W2PtAl3 (space group #166) was studied in MACE-MPA-0 (machine-learned potential), where its K0 equals 275 GPa. Nb5Mo4 (space group #164) was studied in PBEsol, where its K0 equals 225 GPa. Within PBEsol, Zr6GeBi2 (space group #189) is found to have a K0 of 116 GPa. Mn8CN (space group #225) was studied in MACE-MPA-0 (machine-learned potential), where its K0 equals 145 GPa. Within PBEsol, Pt5Cu7 (space group #156) is found to have a K0 of 217 GPa. Within PET-OMat-S (machine-learned potential), Cs2PtCl2Br2 (space group #25) is found to have a K0 of 8 GPa. ordered Zn1.5Cd0.5TaN3 (space group #5) was studied in PBEsol, where its K0 equals 114 GPa. ScAl2GaO6 (space group R3) was studied in PBEsol, where its K0 equals 217 GPa. Within PBEsol, Au9Sn (space group #12) is found to have a K0 of 154 GPa. SrNi2Si2N (space group I4/mmm) was studied in PBEsol, where its K0 equals 136 GPa. Within PBEsol, WTi2IrO8 (space group #35) is found to have a K0 of 250 GPa. Within PET-OMat-S (machine-learned potential), ZrAuAl2 (space group Cmcm) is found to have a K0 of 118 GPa. Within PBEsol, V7W2Mo2 (space group C2/m) is found to have a K0 of 234 GPa. Within PET-MAD-S 1.6 (machine-learned potential), SrAgCu2 (space group R3m) is found to have a K0 of 52 GPa. ordered Mg0.5Cd0.5Te0.25Se0.75 (space group #5) was studied in MACE-MPA-0 (machine-learned potential), where its K0 equals 40 GPa. Within rVV10, Hf4PtS10 (space group #12) is found to have a K0 of 39 GPa.